Calculated properties

MACE-MPA-0 (machine-learned potential) predicts that a neutral Se vacancy (next to 2 Mn) in CsGdMnSe3 (space group Cmcm) (36-atom cell, from the pure elements) (remark: not the ground state) has a formation energy of 3.5 eV.

HSE03 gives BaSc4Al5(110) (space group P4/mmm) (9.8 Å film) a calculated band gap of 0.0 eV.

PBEsol predicts that the neutral sodium self-interstitial (Na(i)) in NaSrCuF6 (space group P312) (27-atom cell, from the pure elements) has a formation energy of -3.5 eV.

r2SCAN predicts that InBiTe(010) (space group Pnma) (8.9 Å film) has a mean nearest-neighbour distance of 2.825 angstrom, a height difference between the highest and lowest nuclei in the film of 6.759 angstrom and a closest atom–atom distance of 2.767 angstrom.

HSE06 gives a neutral titanium monovacancy (V(Ti)) in Ti2TaGe2 (space group P4/mbm) (30-atom cell) an electronic density of states near the Fermi level (within about 0.4 eV) of 0.399 states/eV per atom.

PBEsol gives Ba2Bi(100) (space group I4/mmm) (10.4 Å film) a surface energy σ of 0.4 J m⁻².

PBEsol predicts that aluminum substituting for germanium (Al(Ge)) (next to 1 Ge, 2 Ir and 1 Rh) in Ca2IrRhGe4 (space group Amm2) (1 in 16) has a substitution energy E_sub of -0.3 eV.

HSE06 gives a neutral H interstitial in CaB2SnO6 (space group R-3) (40-atom cell) a calculated width of the largest electronic gap close to E_F of 3.039 eV, a calculated ε(lowest unoccupied) − ε(highest occupied) of 1.551 eV and a total magnetization of the cell of 1 Bohr magnetons.